Relaxed structures from a DFT study of these cases, among others:
- the reaction 1/2 Cl2(g) → Cl(surface) on initially bare Ru(10-10), after adsorbing 1.1 Cl per nm²
- the reaction Cl(g) → Cl(surface) on initially bare Ru(10-10), after adsorbing 1.1 Cl per nm²
- the reaction HCl(g) → Cl(surface) + 1/2 H2(g) on initially bare Ru(10-10), after adsorbing 1.1 Cl per nm²
- the removal of one surface atom as Ru(g) on initially bare Ru(10-10), after adsorbing 1.1 Cl per nm²
- the removal of one surface atom as Ru(g) on bare Ru(10-10)
- the reaction 1/2 Cl2(g) → Cl(surface) on initially bare Ru(10-10), after adsorbing 2.2 Cl per nm²
- the reaction Cl(g) → Cl(surface) on initially bare Ru(10-10), after adsorbing 2.2 Cl per nm²
- the reaction HCl(g) → Cl(surface) + 1/2 H2(g) on initially bare Ru(10-10), after adsorbing 2.2 Cl per nm²

They can include metastable forms and reference structures, such as a clean host or a free molecule. Learned potentials proposed many of the starting structures, and made any amorphous part.

The surface at one coverage (ClRu64), relaxed in r2SCAN+rVV10 with the first 16 atoms held:
65
Lattice="10.788 0 0 0 8.5036 0 0 0 27" pbc="T T F"
Ru 0 1.063 2
Ru 2.697 1.063 2
Ru 5.394 1.063 2
Ru 8.091 1.063 2
Ru 0 5.315 2
Ru 2.697 5.315 2
Ru 5.394 5.315 2
Ru 8.091 5.315 2
Ru 1.349 3.189 2.779
Ru 4.045 3.189 2.779
Ru 6.742 3.189 2.779
Ru 9.44 3.189 2.779
Ru 1.349 7.441 2.779
Ru 4.045 7.441 2.779
Ru 6.742 7.441 2.779
Ru 9.44 7.441 2.779
Ru 1.348 1.064 4.27
Ru 4.045 1.063 4.27
Ru 6.742 1.062 4.271
Ru 9.44 1.063 4.27
Ru 1.348 5.313 4.271
Ru 4.045 5.314 4.269
Ru 6.742 5.316 4.271
Ru 9.44 5.314 4.269
Ru 5.397 3.189 5.04
Ru 8.087 3.189 5.04
Ru -0.001 7.44 5.048
Ru 2.697 7.44 5.048
Ru 5.392 7.441 5.046
Ru 8.092 7.441 5.046
Ru 0.003 3.189 5.054
Ru 2.694 3.189 5.054
Ru -0.001 1.073 6.653
Ru 2.698 1.073 6.653
Ru 5.392 1.063 6.651
Ru 8.093 1.063 6.651
Ru -0.001 5.304 6.654
Ru 2.697 5.304 6.654
Ru 5.392 5.315 6.651
Ru 8.093 5.315 6.651
Ru 1.348 3.189 7.44
Ru 4.057 3.189 7.415
Ru 6.742 3.189 7.429
Ru 9.428 3.189 7.415
Ru 1.348 7.441 7.41
Ru 4.047 7.441 7.42
Ru 6.742 7.441 7.419
Ru 9.437 7.441 7.42
Ru 1.348 1.041 8.94
Ru 1.348 5.336 8.942
Ru 4.041 1.079 8.956
Ru 6.742 1.06 8.959
Ru 9.444 1.079 8.956
Ru 4.041 5.3 8.956
Ru 6.742 5.318 8.959
Ru 9.444 5.3 8.956
Ru 5.418 3.189 9.647
Ru 8.067 3.189 9.647
Ru 2.704 7.441 9.622
Ru 5.389 7.441 9.633
Ru 8.096 7.441 9.633
Ru 10.781 7.441 9.623
Ru 0.016 3.19 9.69
Ru 2.681 3.19 9.69
Cl 1.348 3.173 11.684

The surface at one coverage (Cl2Ru64, net moment 0.4 μB), relaxed in r2SCAN+rVV10 with the first 16 atoms held:
66
Lattice="10.788 0 0 0 8.5036 0 0 0 27" pbc="T T F"
Ru 0 1.063 2
Ru 2.697 1.063 2
Ru 5.394 1.063 2
Ru 8.091 1.063 2
Ru 0 5.315 2
Ru 2.697 5.315 2
Ru 5.394 5.315 2
Ru 8.091 5.315 2
Ru 1.349 3.189 2.779
Ru 4.045 3.189 2.779
Ru 6.742 3.189 2.779
Ru 9.44 3.189 2.779
Ru 1.349 7.441 2.779
Ru 4.045 7.441 2.779
Ru 6.742 7.441 2.779
Ru 9.44 7.441 2.779
Ru 1.349 1.064 4.269
Ru 4.045 1.062 4.269
Ru 6.742 1.062 4.269
Ru 9.44 1.064 4.269
Ru 1.349 5.314 4.269
Ru 4.045 5.316 4.269
Ru 6.742 5.316 4.269
Ru 9.44 5.313 4.269
Ru 5.399 3.189 5.042
Ru 8.086 3.189 5.039
Ru 8.096 7.441 5.039
Ru 10.783 7.441 5.041
Ru 0.005 3.189 5.053
Ru 2.694 3.189 5.055
Ru 2.7 7.441 5.056
Ru 5.389 7.441 5.054
Ru 0.001 1.073 6.653
Ru 2.697 1.063 6.654
Ru 5.392 1.052 6.654
Ru 8.091 1.063 6.65
Ru 0.001 5.304 6.653
Ru 2.697 5.315 6.654
Ru 5.392 5.325 6.654
Ru 8.091 5.315 6.65
Ru 1.348 3.189 7.442
Ru 4.057 3.189 7.403
Ru 6.745 3.189 7.428
Ru 9.427 3.189 7.414
Ru 1.337 7.441 7.402
Ru 4.045 7.441 7.443
Ru 6.755 7.441 7.413
Ru 9.438 7.441 7.428
Ru 1.352 1.025 8.937
Ru 4.04 1.104 8.938
Ru 4.04 5.274 8.938
Ru 1.352 5.353 8.937
Ru 6.737 1.044 8.956
Ru 9.444 1.082 8.956
Ru 6.737 5.334 8.956
Ru 9.444 5.295 8.956
Ru 5.425 3.189 9.632
Ru 8.063 3.189 9.642
Ru 8.118 7.441 9.643
Ru 10.758 7.441 9.634
Ru 0.017 3.189 9.689
Ru 2.679 3.189 9.678
Ru 2.716 7.441 9.68
Ru 5.374 7.441 9.689
Cl 1.358 3.189 11.67
Cl 4.036 7.44 11.672

The surface at one coverage (Cl4Ru64, net moment 0.2 μB), relaxed in r2SCAN+rVV10 with the first 16 atoms held:
68
Lattice="10.788 0 0 0 8.5036 0 0 0 27" pbc="T T F"
Ru 0 1.063 2
Ru 2.697 1.063 2
Ru 5.394 1.063 2
Ru 8.091 1.063 2
Ru 0 5.315 2
Ru 2.697 5.315 2
Ru 5.394 5.315 2
Ru 8.091 5.315 2
Ru 1.349 3.189 2.779
Ru 4.045 3.189 2.779
Ru 6.742 3.189 2.779
Ru 9.44 3.189 2.779
Ru 1.349 7.441 2.779
Ru 4.045 7.441 2.779
Ru 6.742 7.441 2.779
Ru 9.44 7.441 2.779
Ru 1.348 1.064 4.267
Ru 4.046 1.061 4.269
Ru 6.742 1.065 4.269
Ru 9.44 1.062 4.268
Ru 1.349 5.313 4.267
Ru 4.045 5.316 4.268
Ru 6.743 5.313 4.268
Ru 9.44 5.316 4.267
Ru 2.706 3.188 5.046
Ru 5.385 3.188 5.047
Ru 8.1 3.188 5.047
Ru 10.78 3.188 5.047
Ru 0.008 7.441 5.047
Ru 2.688 7.441 5.047
Ru 5.403 7.441 5.047
Ru 8.082 7.441 5.046
Ru 0 1.063 6.655
Ru 2.697 1.062 6.655
Ru 5.394 1.063 6.655
Ru 8.091 1.063 6.655
Ru 0 5.315 6.653
Ru 2.697 5.315 6.652
Ru 5.394 5.315 6.653
Ru 8.091 5.314 6.652
Ru 1.35 3.189 7.396
Ru 4.047 3.188 7.446
Ru 6.743 3.189 7.396
Ru 9.442 3.189 7.447
Ru 1.346 7.44 7.447
Ru 4.045 7.441 7.396
Ru 6.741 7.441 7.446
Ru 9.438 7.441 7.396
Ru 4.045 1.01 8.936
Ru 9.439 1.011 8.935
Ru 1.349 1.114 8.935
Ru 6.743 1.115 8.936
Ru 1.349 5.263 8.931
Ru 6.743 5.262 8.933
Ru 4.045 5.368 8.932
Ru 9.439 5.367 8.931
Ru 2.731 3.188 9.684
Ru 5.367 3.187 9.683
Ru 8.127 3.189 9.684
Ru 10.762 3.188 9.684
Ru 0.026 7.441 9.684
Ru 2.661 7.44 9.684
Ru 5.421 7.44 9.682
Ru 8.056 7.44 9.684
Cl 4.048 3.221 11.669
Cl 9.444 3.219 11.668
Cl 1.344 7.427 11.668
Cl 6.74 7.429 11.67

The surface at one coverage (Cl6Ru64), relaxed in r2SCAN+rVV10 with the first 16 atoms held:
70
Lattice="10.788 0 0 0 8.5036 0 0 0 27" pbc="T T F"
Ru 0 1.063 2
Ru 2.697 1.063 2
Ru 5.394 1.063 2
Ru 8.091 1.063 2
Ru 0 5.315 2
Ru 2.697 5.315 2
Ru 5.394 5.315 2
Ru 8.091 5.315 2
Ru 1.349 3.189 2.779
Ru 4.045 3.189 2.779
Ru 6.742 3.189 2.779
Ru 9.44 3.189 2.779
Ru 1.349 7.441 2.779
Ru 4.045 7.441 2.779
Ru 6.742 7.441 2.779
Ru 9.44 7.441 2.779
Ru 1.348 1.063 4.258
Ru 4.045 1.065 4.276
Ru 6.742 1.063 4.258
Ru 9.439 1.065 4.276
Ru 1.348 5.313 4.268
Ru 4.045 5.312 4.257
Ru 6.742 5.313 4.268
Ru 9.439 5.312 4.257
Ru 2.702 7.439 5.047
Ru 5.389 7.439 5.047
Ru 8.096 7.439 5.047
Ru 10.783 7.439 5.047
Ru 0.003 3.19 5.052
Ru 2.694 3.19 5.052
Ru 5.397 3.19 5.052
Ru 8.088 3.19 5.052
Ru 0.005 1.068 6.656
Ru 2.692 1.068 6.656
Ru 5.399 1.068 6.656
Ru 8.086 1.068 6.656
Ru 2.7 5.312 6.657
Ru 5.391 5.312 6.657
Ru 8.094 5.312 6.657
Ru 10.785 5.312 6.657
Ru 1.348 3.181 7.438
Ru 4.045 3.175 7.422
Ru 6.742 3.181 7.438
Ru 9.44 3.175 7.422
Ru 1.348 7.422 7.41
Ru 6.742 7.422 7.41
Ru 4.045 7.455 7.425
Ru 9.439 7.455 7.425
Ru 1.348 1.006 8.922
Ru 6.742 1.006 8.922
Ru 4.045 5.304 8.895
Ru 9.44 5.304 8.895
Ru 4.045 1.097 8.965
Ru 9.439 1.097 8.965
Ru 1.348 5.304 8.958
Ru 6.742 5.304 8.958
Ru 2.705 3.208 9.727
Ru 5.386 3.208 9.727
Ru 8.099 3.208 9.727
Ru 10.78 3.208 9.727
Ru 2.727 7.46 9.658
Ru 5.364 7.46 9.658
Ru 8.121 7.46 9.658
Ru 10.758 7.46 9.658
Cl 1.348 4.51 11.304
Cl 6.742 4.51 11.304
Cl 4.045 2.01 11.355
Cl 9.439 2.01 11.355
Cl 4.045 7.097 11.637
Cl 9.439 7.098 11.637

The surface at one coverage (Cl8Ru64), relaxed in r2SCAN+rVV10 with the first 16 atoms held:
72
Lattice="10.788 0 0 0 8.5036 0 0 0 27" pbc="T T F"
Ru 0 1.063 2
Ru 2.697 1.063 2
Ru 5.394 1.063 2
Ru 8.091 1.063 2
Ru 0 5.315 2
Ru 2.697 5.315 2
Ru 5.394 5.315 2
Ru 8.091 5.315 2
Ru 1.349 3.189 2.779
Ru 4.045 3.189 2.779
Ru 6.742 3.189 2.779
Ru 9.44 3.189 2.779
Ru 1.349 7.441 2.779
Ru 4.045 7.441 2.779
Ru 6.742 7.441 2.779
Ru 9.44 7.441 2.779
Ru 1.348 1.062 4.261
Ru 4.045 1.064 4.261
Ru 6.742 1.062 4.261
Ru 9.44 1.064 4.261
Ru 1.348 5.313 4.261
Ru 4.045 5.316 4.261
Ru 6.742 5.313 4.261
Ru 9.44 5.316 4.261
Ru 0 3.189 5.051
Ru 2.697 3.189 5.051
Ru 5.394 3.189 5.051
Ru 8.091 3.189 5.051
Ru 0 7.441 5.051
Ru 2.697 7.441 5.051
Ru 5.394 7.441 5.051
Ru 8.091 7.441 5.051
Ru 0 1.063 6.659
Ru 2.697 1.063 6.659
Ru 5.394 1.063 6.659
Ru 8.091 1.063 6.659
Ru 0 5.315 6.659
Ru 2.697 5.315 6.659
Ru 5.394 5.315 6.659
Ru 8.091 5.315 6.659
Ru 1.348 3.179 7.414
Ru 4.045 3.199 7.414
Ru 6.742 3.179 7.414
Ru 9.439 3.199 7.414
Ru 1.348 7.43 7.414
Ru 6.742 7.43 7.414
Ru 4.045 7.451 7.414
Ru 9.439 7.451 7.414
Ru 1.348 1.044 8.936
Ru 6.742 1.043 8.936
Ru 4.045 1.082 8.936
Ru 9.439 1.082 8.936
Ru 1.348 5.295 8.936
Ru 4.045 5.334 8.936
Ru 6.742 5.295 8.936
Ru 9.439 5.334 8.936
Ru 0 3.189 9.693
Ru 2.697 3.189 9.693
Ru 5.394 3.189 9.693
Ru 8.091 3.189 9.693
Ru 0 7.441 9.693
Ru 2.697 7.441 9.693
Ru 5.394 7.441 9.693
Ru 8.091 7.441 9.693
Cl 1.348 0.127 11.334
Cl 6.742 0.127 11.334
Cl 4.045 2 11.335
Cl 9.439 2 11.335
Cl 1.348 4.378 11.335
Cl 6.742 4.378 11.335
Cl 4.045 6.252 11.335
Cl 9.439 6.252 11.335

The surface at one coverage (Cl12Ru64, net moment 1.9 μB), relaxed in r2SCAN+rVV10 with the first 16 atoms held:
76
Lattice="10.788 0 0 0 8.5036 0 0 0 27" pbc="T T F"
Ru 0 1.063 2
Ru 2.697 1.063 2
Ru 5.394 1.063 2
Ru 8.091 1.063 2
Ru 0 5.315 2
Ru 2.697 5.315 2
Ru 5.394 5.315 2
Ru 8.091 5.315 2
Ru 1.349 3.189 2.779
Ru 4.045 3.189 2.779
Ru 6.742 3.189 2.779
Ru 9.44 3.189 2.779
Ru 1.349 7.441 2.779
Ru 4.045 7.441 2.779
Ru 6.742 7.441 2.779
Ru 9.44 7.441 2.779
Ru 1.348 1.064 4.254
Ru 4.047 1.061 4.256
Ru 6.74 1.064 4.255
Ru 9.441 1.061 4.259
Ru 1.344 5.314 4.254
Ru 4.045 5.314 4.263
Ru 6.739 5.317 4.266
Ru 9.442 5.316 4.261
Ru 2.696 3.19 5.033
Ru 2.694 7.442 5.05
Ru 8.09 7.441 5.046
Ru 5.4 3.189 5.068
Ru 8.094 3.19 5.056
Ru 10.779 3.189 5.067
Ru -0.001 7.441 5.055
Ru 5.398 7.442 5.057
Ru 2.704 1.054 6.646
Ru 2.695 5.325 6.638
Ru 0.002 1.065 6.656
Ru 5.392 1.063 6.662
Ru 8.09 1.065 6.66
Ru 5.391 5.31 6.66
Ru 8.095 5.312 6.67
Ru 10.784 5.319 6.656
Ru 1.358 3.186 7.392
Ru 4.035 3.18 7.399
Ru 6.748 3.202 7.4
Ru 9.433 3.183 7.421
Ru 4.046 7.427 7.422
Ru 6.745 7.45 7.445
Ru 9.438 7.43 7.434
Ru 1.345 7.451 7.431
Ru 4.044 1.033 8.929
Ru 9.417 1.034 8.879
Ru 1.355 1.077 8.93
Ru 6.793 1.105 8.912
Ru 1.363 5.336 8.886
Ru 4.016 5.304 8.94
Ru 6.778 5.329 8.905
Ru 9.417 5.293 8.944
Ru 0.054 3.245 9.681
Ru 2.69 3.209 9.672
Ru 5.352 3.171 9.657
Ru 0.007 7.414 9.734
Ru 2.683 7.402 9.724
Ru 5.398 7.427 9.699
Ru 8.094 7.436 9.717
Cl 6.781 2.073 11.134
Cl 9.385 0.377 11.164
Cl 1.353 1.866 11.189
Cl 6.749 6.102 11.229
Cl 4.087 0.169 11.281
Cl 9.517 4.334 11.316
Cl 4.062 4.398 11.283
Cl 1.207 6.764 11.74
Cl 1.616 3.922 13.393
Ru 10.652 5.341 13.528
Cl 8.973 6.854 13.456
Cl 9.458 3.896 14.741
Cl 0.784 6.393 15.268

The surface at one coverage (Cl12Ru64, net moment 3.4 μB), relaxed in r2SCAN+rVV10 with the first 16 atoms held:
76
Lattice="10.788 0 0 0 8.5036 0 0 0 27" pbc="T T F"
Ru 0 1.063 2
Ru 2.697 1.063 2
Ru 5.394 1.063 2
Ru 8.091 1.063 2
Ru 0 5.315 2
Ru 2.697 5.315 2
Ru 5.394 5.315 2
Ru 8.091 5.315 2
Ru 1.349 3.189 2.779
Ru 4.045 3.189 2.779
Ru 6.742 3.189 2.779
Ru 9.44 3.189 2.779
Ru 1.349 7.441 2.779
Ru 4.045 7.441 2.779
Ru 6.742 7.441 2.779
Ru 9.44 7.441 2.779
Ru 1.349 1.064 4.257
Ru 4.047 1.062 4.258
Ru 6.74 1.063 4.257
Ru 9.443 1.06 4.261
Ru 1.348 5.316 4.26
Ru 4.046 5.314 4.258
Ru 6.74 5.318 4.262
Ru 9.441 5.315 4.257
Ru 2.698 3.188 5.037
Ru 2.697 7.44 5.049
Ru 8.09 7.441 5.044
Ru 5.402 3.189 5.068
Ru 8.09 3.189 5.051
Ru 10.781 3.188 5.067
Ru 5.397 7.441 5.056
Ru 10.785 7.44 5.053
Ru 2.698 1.056 6.649
Ru 2.697 5.322 6.648
Ru 0.008 1.065 6.662
Ru 5.393 1.063 6.661
Ru 8.089 1.063 6.662
Ru 0 5.314 6.657
Ru 5.386 5.311 6.665
Ru 8.09 5.314 6.661
Ru 1.358 3.2 7.401
Ru 4.036 3.179 7.401
Ru 6.749 3.2 7.403
Ru 9.432 3.177 7.397
Ru 1.348 7.449 7.419
Ru 4.046 7.432 7.418
Ru 9.438 7.434 7.431
Ru 6.742 7.453 7.44
Ru 4.04 1.038 8.932
Ru 9.411 1.042 8.9
Ru 1.361 1.079 8.935
Ru 6.793 1.101 8.917
Ru 1.351 5.337 8.935
Ru 4.035 5.299 8.937
Ru 6.768 5.336 8.906
Ru 9.392 5.28 8.904
Ru 0.034 3.206 9.663
Ru 2.701 3.189 9.673
Ru 5.364 3.171 9.666
Ru 2.696 7.439 9.707
Ru 5.397 7.436 9.703
Ru 8.095 7.432 9.709
Ru 10.777 7.439 9.699
Cl 6.766 2.025 11.141
Cl 9.339 4.258 11.134
Cl 9.418 0.248 11.227
Cl 4.054 0.141 11.307
Cl 1.337 1.981 11.285
Cl 4.056 4.365 11.32
Cl 1.324 6.227 11.283
Cl 6.757 6.151 11.261
Ru 9.562 4.252 13.893
Cl 9.559 6.527 13.856
Cl 9.575 1.99 14.035
Cl 1.046 4.249 13.994
Cl 7.302 4.242 14.094

The surface at one coverage (Cl16Ru64), relaxed in r2SCAN+rVV10 with the first 16 atoms held:
80
Lattice="10.788 0 0 0 8.5036 0 0 0 27" pbc="T T F"
Ru 0 1.063 2
Ru 2.697 1.063 2
Ru 5.394 1.063 2
Ru 8.091 1.063 2
Ru 0 5.315 2
Ru 2.697 5.315 2
Ru 5.394 5.315 2
Ru 8.091 5.315 2
Ru 1.349 3.189 2.779
Ru 4.045 3.189 2.779
Ru 6.742 3.189 2.779
Ru 9.44 3.189 2.779
Ru 1.349 7.441 2.779
Ru 4.045 7.441 2.779
Ru 6.742 7.441 2.779
Ru 9.44 7.441 2.779
Ru 1.346 1.06 4.247
Ru 9.439 1.06 4.25
Ru 6.747 5.317 4.249
Ru 9.439 5.314 4.248
Ru 4.051 1.059 4.257
Ru 6.739 1.061 4.255
Ru 1.349 5.317 4.261
Ru 4.043 5.32 4.259
Ru 2.696 7.443 5.047
Ru 5.397 7.445 5.047
Ru 0.003 3.182 5.063
Ru 2.705 3.186 5.06
Ru 5.388 3.192 5.061
Ru 8.084 3.187 5.066
Ru 0.005 7.443 5.065
Ru 8.086 7.438 5.063
Ru 5.407 1.058 6.644
Ru 2.691 5.328 6.636
Ru 5.416 5.332 6.641
Ru 10.776 5.31 6.644
Ru 2.675 1.05 6.652
Ru 0.003 1.058 6.669
Ru 8.098 1.061 6.66
Ru 8.088 5.315 6.659
Ru 1.355 3.198 7.37
Ru 4.045 3.193 7.361
Ru 6.736 3.182 7.388
Ru 9.433 3.174 7.417
Ru 4.049 7.448 7.435
Ru 9.437 7.441 7.425
Ru 1.334 7.444 7.488
Ru 6.759 7.435 7.492
Ru 4.035 1.036 8.826
Ru 4.068 5.361 8.803
Ru 9.423 1.022 8.939
Ru 1.409 1.085 8.896
Ru 6.716 1.059 8.888
Ru 1.381 5.306 8.889
Ru 6.686 5.312 8.912
Ru 9.453 5.331 8.894
Ru 8.162 3.243 9.684
Ru 10.702 3.226 9.66
Ru 8.099 7.321 9.838
Ru 0 7.36 9.807
Ru 2.678 7.432 9.777
Ru 5.391 7.475 9.792
Cl 2.842 5.188 10.792
Cl 5.346 1.143 10.859
Cl 1.686 2.352 10.897
Cl 6.189 4.008 10.867
Cl 9.435 0.337 11.179
Cl 9.47 3.327 11.647
Cl 0.222 6.139 11.881
Cl 2.544 8.335 12.025
Cl 8.079 6.235 12.055
Cl 5.121 6.837 12.102
Ru 6.272 5.045 13.061
Cl 4.334 4.007 13.556
Ru 1.415 7.035 13.666
Cl 7.499 3.371 13.987
Cl -0.001 0.079 14.259
Cl 0.722 5.316 14.918
Cl 6.478 6.236 14.946
Cl 3.154 7.375 15.027

The surface at one coverage (Cl16Ru64), relaxed in r2SCAN+rVV10 with the first 16 atoms held:
80
Lattice="10.788 0 0 0 8.5036 0 0 0 27" pbc="T T F"
Ru 0 1.063 2
Ru 2.697 1.063 2
Ru 5.394 1.063 2
Ru 8.091 1.063 2
Ru 0 5.315 2
Ru 2.697 5.315 2
Ru 5.394 5.315 2
Ru 8.091 5.315 2
Ru 1.349 3.189 2.779
Ru 4.045 3.189 2.779
Ru 6.742 3.189 2.779
Ru 9.44 3.189 2.779
Ru 1.349 7.441 2.779
Ru 4.045 7.441 2.779
Ru 6.742 7.441 2.779
Ru 9.44 7.441 2.779
Ru 1.351 1.062 4.254
Ru 4.043 1.064 4.255
Ru 6.745 1.066 4.258
Ru 9.434 1.061 4.258
Ru 1.351 5.317 4.258
Ru 4.04 5.313 4.258
Ru 6.745 5.314 4.254
Ru 9.437 5.316 4.255
Ru 0 3.188 5.05
Ru 5.393 3.189 5.034
Ru -0.001 7.441 5.034
Ru 5.395 7.44 5.049
Ru 2.692 3.188 5.071
Ru 8.094 3.189 5.073
Ru 2.7 7.441 5.073
Ru 8.086 7.44 5.071
Ru 0.003 1.07 6.652
Ru 2.699 1.062 6.658
Ru 5.394 1.056 6.651
Ru 8.092 1.061 6.668
Ru 0 5.308 6.652
Ru 2.698 5.313 6.667
Ru 5.397 5.322 6.652
Ru 8.093 5.313 6.658
Ru 1.344 3.198 7.407
Ru 4.059 3.182 7.414
Ru 6.733 3.2 7.422
Ru 9.446 3.178 7.398
Ru 4.052 7.43 7.397
Ru 6.738 7.45 7.407
Ru 9.454 7.434 7.414
Ru 1.339 7.452 7.422
Ru 4.089 1.025 8.902
Ru 1.304 1.099 8.909
Ru 6.708 1.077 8.907
Ru 9.476 1.052 8.905
Ru 1.314 5.329 8.907
Ru 4.082 5.303 8.905
Ru 9.483 5.277 8.902
Ru 6.698 5.351 8.909
Ru 2.725 3.177 9.672
Ru 5.387 3.179 9.69
Ru 8.063 3.193 9.674
Ru 2.669 7.445 9.674
Ru 8.119 7.428 9.672
Ru 10.782 7.431 9.69
Cl 1.367 1.994 11.129
Cl 9.565 4.229 11.133
Cl 6.76 6.246 11.128
Cl 4.172 8.479 11.133
Cl 9.461 0.238 11.219
Cl 6.731 1.908 11.246
Cl 4.067 4.489 11.22
Cl 1.338 6.159 11.246
Ru 3.846 0.059 13.822
Cl 3.813 2.328 13.79
Ru 9.234 4.319 13.82
Cl 9.206 6.587 13.789
Cl 1.584 0.013 13.901
Cl 6.973 4.277 13.906
Cl 9.254 2.056 13.951
Cl 3.871 6.3 13.96
Cl 6.085 0.087 14.138
Cl 0.685 4.343 14.144
